an extra Ga atom in phosphosilicate glass with one P to eight Si, charge +3, mean over cells' lowest sites; r2SCAN (remark: the glass is a bond-switching model); Bader charge of Ga 2.05 e; net spin moment 0 μB
amorphous mixed oxide of indium, gallium and zinc in the atomic proportions 2:3:1, O atom (bonded to 3 Ga; 3.43 Å from the defect) at an O vacancy (charge 0; the missing O was bonded to 1 In and 3 Ga; nearest metals In at 1.8 Å, Ga at 2.0 Å, Ga at 2.3 Å, Ga at 2.3 Å and Zn at 3.5 Å); HSE06 on r2SCAN geometries (remark: such values missed their lab check; a learned potential made the glass); quadrupole coupling C_Q of ¹⁷O 5.57 MHz
TaN (space group P-6m2), WC-type structure, in uniaxial strain normal to (0001), lateral lattice held; r2SCAN (remark: past the first instability in r2SCAN); true tensile stress (at 33% tensile strain) 116.8 GPa; true tensile stress (at 36% tensile strain) 115.5 GPa; true tensile stress (at 39% tensile strain) 112.2 GPa
monoclinic (P21/c) Hf0.5Zr0.5O2 with Er on 6.25% of the cation sites and compensating vacancies on 1.56% of the O sites, clamped to the polar phase's (111) plane at 0% biaxial strain, in its own lowest orientation, one quasi-random Hf15Zr15Er2O63 cell; r2SCAN+rVV10 (remark: the monoclinic phase is strongly distorted); mean Bader charge of Er 2.22 e; mean Bader charge of Hf 2.73 e; mean Bader charge of Zr 2.69 e; mean Bader charge of O -1.36 e
alpha-quartz SiO2 (space group P3221), F–As complex (F_i–As_Si), charge +1, spin 1/2, about C1 symmetry, nucleus: O with 2 Si at 1.59 to 1.61 Å, 4.11 Å from the atom with the most spin; r2SCAN on HSE06 geometries (remark: in a test radical the isotropic part was over 25% off the all-electron value); isotropic ¹⁷O hyperfine coupling a -8.91 MHz; axial ¹⁷O hyperfine coupling b (A∥ = a + 2b) -3.12 MHz
orthorhombic YSi (space group Cmcm), Si interstitial, in an interstitial hole (non-split), lowest formation energy among the sites found; PBEsol + dilute-defect thermodynamics (remark: not checked against measurements); effective (Arrhenius) formation energy at 300 °C (stoichiometric crystal) 2.86 eV; effective (Arrhenius) formation energy at 300 °C (0.2 at.% excess Si) 1.60 eV; effective (Arrhenius) formation energy at 300 °C (0.2 at.% excess Y) 5.16 eV
2H-WSe2, Cl-for-Se substitution, 2H polytype, at the measured lattice, charge +1, atom: W with 1 Cl at 2.47 Å and 5 Se at 2.51 to 2.53 Å, 2.5 Å from the defect; HSE06 ΔSCF on r2SCAN geometries (remark: such values missed their lab check, which had only other elements); core-level W 4f binding-energy shift (relative to the perfect crystal) 0.66 eV
Ru/o-ZrO2/Ru stack in short circuit ((111)-oriented Pca2_1 film, (0001)-oriented metal), 6 cation planes thick, hcp Ru strained to fit the film, abrupt single-domain model, polarization counted from cubic fluorite, polarized from bottom to top, with one O vacancy in the outermost layer at the bottom interface, one per 46 Å², neutral cell; r2SCAN+rVV10 (remark: not checked against measurements); distance from the emptied site to the nearest Zr (after relaxation) 2.04 Å; distance from the emptied site to the nearest Ru (after relaxation) 1.80 Å; distance from the emptied site to the nearest O (after relaxation) 2.20 Å
bare Cu(111), reaction [C4H9O3P]H* + Hf(OtBu)4 → [C4H9O3P]Hf(OtBu)3* + tBuOH (Hf(OtBu)4 = tetrakis(tert-butoxo)hafnium) at a full inhibitor layer of butylphosphonic acid (bound by BuPO3H2 → PC4H10O3* + ½ H2; 5.4 per nm²), less one molecule per cell,, 1.48 nm² cell; r2SCAN+rVV10 (remark: not checked against measurements; a chelated product may be lower; a product has no bond to the surface, and might desorb; the reference layer relaxed to a lower form; the separated products may be too high); reaction energy (from the separated reactants to the separated products) 1.33 eV
antipolar orthorhombic (Pbca) ZrO2 with Fe on 12.5% of the cation sites and compensating vacancies on 3.12% of the O sites, stress-free, one quasi-random Zr28Fe4O62 cell; r2SCAN (remark: not checked against measurements); energy relative to the polar Pca21 phase 13.0 meV per formula unit
hydrogen-terminated germanium (100)-(2×1) with one hydrogen atom at each end of every dimer, band of the rock of CH3 bonded to N (the 2nd highest in wavenumber of 3 such; 3 modes per cell) at the reacting site after the step Ge-H* + Hf(NMe2)4 → Ge-Hf(NMe2)3* + HNMe2, cell area 1.3 nm²; rev-vdW-DF2 (remark: the product may have lower forms); harmonic wavenumber (intensity-weighted mean) 1112 cm-1
dissociative electron ionisation of an isolated CHBrI2 molecule giving neutral CHI2, Br⁺ and 2 outgoing electrons; CCSD(T)//ωB97X-D3(BJ); thermochemical threshold energy at 0 K 14.13 eV
otherwise H-covered GaN(0001)-2×2 with N adatoms, reaction NH2* + H* → NH3(g) (recombinative desorption) at an adatom and the nearest rest atom (N-H and Ga-NH2), 1.05 nm² cell; r2SCAN+rVV10; zero-point correction to the activation barrier -0.10 eV; zero-point correction to the reaction energy (to the separated products) -0.06 eV
Si-H oxidation of Si(OH)2F-H by H2O2(aq), 3 more waters included explicitly, 1 mol dm⁻³ etchant, oxidation proceeds stepwise; LC-ωPBE-D3(BJ)/SMD//B3LYP-D4 (remark: this method missed its lab check); Gibbs energy of the reactant complex relative to the separated reactants (25 °C) 19.0 kJ/mol; Gibbs energy of the first transition state relative to the separated reactants (Si-O forms and 2 H transfers, 25 °C) 68.0 kJ/mol; Gibbs energy of the intermediate relative to the separated reactants (adduct, 25 °C) 56.4 kJ/mol; Gibbs energy of the second transition state relative to the separated reactants (H-O forms, Si-H breaks, O-O breaks and 2 H transfers, 25 °C) 120.6 kJ/mol; Gibbs energy of the product complex relative to the separated reactants (25 °C) -434.3 kJ/mol
bare MgO(100), etch step COF2(g) → COF (on 1 Mg and 1 O) + F (on 2 Mg) (COF2 breaking its C-F bond), 1.41 nm² cell; HSE06-D3(BJ)//r2SCAN+rVV10 (remark: not checked against measurements; a lower path may exist; the path starts from an adduct; the saddle covers only a later part of the step; the saddle may be that of another motion); activation barrier (from the start of the path) 0.73 eV; transition-state energy (relative to the separated reactants) -0.72 eV
the reaction CH3CHCHC* → CH2CHCHC* + H* on Al-terminated θ-CuAl2(001); rev-vdW-DF2; C-H distance in the transition state (breaking bond) 2.02 Å; magnitude of the transition state's imaginary frequency (rigid slab) 165 cm-1; net Bader charge on the adsorbate in the transition state -2.34 e; zero-point correction to the forward barrier -0.14 eV
unsupported (100) nanosheet comprising 6 cationic layers of orthorhombic Pbcn-HfO2, Miller indices referred to a 4.9 × 5.7 × 5.2 Å cell, clean surface; r2SCAN+rVV10 (remark: not checked against measurements); effective coordination number in cation layer 1 (counted from the surface, mean of both faces) 4.7; effective coordination number in cation layer 2 (counted from the surface, mean of both faces) 5.9; effective coordination number in cation layer 3 (counted from the surface, mean of both faces) 5.9
the gas-phase dissociation Si(OEt)4 → Si(OEt)3 + OEt; ωB97M-V//ωB97X-D3(BJ) (remark: not checked against measurements; a structure keeps a stray imaginary mode); bond dissociation energy at 0 K 5.36 eV
the reaction Ir(Cp)* + H* → Ir* + CpH* on Ir(211); harmonic transition-state theory on RPBE//rev-vdW-DF2 (remark: the saddle is mainly another motion than the bond's breaking); log10 of the forward rate constant in s⁻¹ (200 °C, per site at unit coverages) -5.5; log10 of the forward rate constant in s⁻¹ (300 °C, per site at unit coverages) -2.4; log10 of the forward rate constant in s⁻¹ (400 °C, per site at unit coverages) -0.2; log10 of the backward rate constant in s⁻¹ (300 °C, per site at unit coverages) 0.7
a shorted capacitor of polar (Pca21) Hf0.5Zr0.5O2 (001) between W(110) electrodes, 8 cation planes thick, ordered alloy, bcc W strained to fit the film, abrupt single-domain model, polarization counted from cubic fluorite, with 1/6 O removed for each outermost cation at its top interface, at the top electrode; RPBE on r2SCAN+rVV10 geometries (remark: the same calculation in r2SCAN+rVV10 missed its lab check; includes any change in the interface's bonding); change in the electron barrier on polarization switching (pointing away from the electrode minus toward it) -0.16 eV
wurtzite AlN (space group P63mc), Mo interstitial; r2SCAN (remark: the spin is unsure; a lower state may be missing; the guest may have taken a host atom's site); unpaired electrons (charge +5) 1; unpaired electrons (charge +4) 2; local moment on the Mo atom (charge +5, in its PAW sphere) 0.81 μB; local moment on the Mo atom (charge +4, in its PAW sphere) 1.48 μB
gaseous InMe2(NH3)⁺, singlet, cation of: amminedimethylindium; ωB97X-D3(BJ); Hirshfeld charge on the In atom 0.78 e; Hirshfeld charge on each methyl ligand -0.05 e; Hirshfeld charge on the ammine ligand 0.32 e
aqueous cleavage of the B-O bond of B(OH)2-OH by H2O2 (keeping its O-O bond), associative pathway, 3 additional explicit waters, etchant concentration 1 mol/L; DLPNO-CCSD(T)/CBS//B3LYP-D4 plus ωB97M-V/SMD solvation (remark: this method missed its lab check); Gibbs energy barrier at 25 °C (largest rise from the reactants or any minimum reached first) 69.4 kJ/mol; log10 of the Eyring rate per bond in s⁻¹ (25 °C, 1 mol/L of etchant) 0.6
a 5-layer stack of MoS2 in AbA CaC AbA CaC AbA stacking, sites lettered from the bottom, anions in capitals; LDA (remark: not checked against measurements); mean electrostatic potential at layer 2's atoms minus layer 1's (from the bottom) 94.9 mV; mean electrostatic potential at layer 3's atoms minus layer 2's (from the bottom) -78.8 mV; mean electrostatic potential at layer 4's atoms minus layer 3's (from the bottom) 78.8 mV; mean electrostatic potential at layer 5's atoms minus layer 4's (from the bottom) -94.9 mV
iPrOH adsorbed on bare TiN(111), ending in Ti, coverage 1.08 per nm², intact; vdW-DF2 (remark: at best metastable, as a reacted form is lower in r2SCAN+rVV10); shortest bond from adsorbate O to surface Ti 2.37 Å
amorphous Al2O3 with 7.2 OH groups/nm², Cl atom (in C2H6ClSi; bonded to Si) of reacted SiMe2Cl2 (split into C2H6ClSi (on O) and Cl (with no bond to the surface)), at a coverage of 0.90/nm²; r2SCAN ΔSCF on r2SCAN+rVV10 geometries (remark: not checked against measurements; one small patch, and a learned potential made the glass; the surface is metastable, as it has a lower form; other products may be lower); core-level Cl 2p3/2 binding-energy shift (relative to Cl bonded to Si in gaseous SiMe2Cl2) -0.88 eV; initial-state part of the Cl 2p3/2 shift (relative to Cl bonded to Si in gaseous SiMe2Cl2) -0.21 eV; final-state (screening) part of the Cl 2p3/2 shift (relative to Cl bonded to Si in gaseous SiMe2Cl2) -0.67 eV
amorphous form of InGaZnO4, In atom (neighbours O at 1.99, 2.04, 2.06 and 2.14 Å; nearest metal Zn at 3.09 Å; 2.47 Å from the defect) at an O vacancy (charge +2; the missing O was bonded to 2 In and 1 Ga; nearest metals In at 2.3 Å, In at 2.5 Å, Ga at 3.0 Å, In at 3.2 Å and Ga at 3.4 Å); LAK ΔSCF on r2SCAN geometries (remark: not checked against measurements; a learned potential made the glass; without the cell's charged background, about 0.2 eV higher per unit of positive charge); core-level In 3d binding-energy shift (relative to its element's mean in the defect-free film) 0.71 eV
tetragonal NbAl3 (space group I4/mmm), O at a vacancy trap on the Nb sublattice, O adjacent to 4 Al; PBEsol on rescaled r2SCAN geometries (remark: not checked against measurements); binding energy of interstitial O to the vacancy (positive if they attract, without zero-point energy) 1.83 eV; binding energy of interstitial O to the vacancy (positive if they attract, with zero-point energy from r2SCAN) 1.83 eV
amorphous mixed oxide of indium, gallium and zinc in the atomic proportions 4:2:3, O atom (bonded to 1 In, 1 Ga and 1 Zn; 3.11 Å from the defect) at an O vacancy (charge 0; the missing O was bonded to 2 In and 2 Ga; nearest metals Ga at 1.5 Å, Ga at 1.9 Å, In at 2.4 Å, In at 2.5 Å and Zn at 3.5 Å); HSE06 on r2SCAN geometries (remark: such values missed their lab check; a learned potential made the glass; it may ionize in a larger cell); quadrupole coupling C_Q of ¹⁷O 4.19 MHz
bare Ru(0001), reaction Ru(dmbd)(CO)3 → C9H9O3Ru* + H* (by C-H scission; Ru(dmbd)(CO)3 = tricarbonyl(2,3-dimethylbutadiene)ruthenium) at a full inhibitor layer of ethanol (bound by EtOH → C2H5O* + ½ H2; 5.7 per nm²), 1.57 nm² cell; optB88-vdW//r2SCAN+rVV10 (remark: not checked against measurements; an unconfirmed saddle; the inhibitors move aside, over an unknown barrier); transition-state energy (relative to the separated reactants) 1.41 eV; activation barrier (from the adsorbed state) 2.01 eV; shift of the transition-state energy by the inhibitor (inhibited less uninhibited surface, each at its best site) 4.28 eV
pristine (001) facet of C54-type TiSi2, surface Ti atom (bonded to 7 Si, and to F and N of the adsorbate; 0.1 Å above the adsorbate-free surface's top heavy atom) beside reacted NF3 (split into N (on Si and Ti), F (on Si) and 2 × F (on Ti)), at a coverage of 0.64/nm²; r2SCAN on r2SCAN+rVV10 geometries (remark: the thin slab distorts; the surface is metastable, as it has a lower form; other products may be lower); Bader charge of Ti (ground state) 1.54 e; Bader charge of Ti (with the core hole, counting its charge) 1.13 e
GaN (wurtzite), Sr content 12.5% and Zr content 12.5% of cation sites, 0 GPa, Ga36Sr6Zr6N48 quasirandom supercell, single configuration; r2SCAN+rVV10; mean Born effective charge of N (perpendicular to c) -2.80 e; mean Born effective charge of N (along c) -2.92 e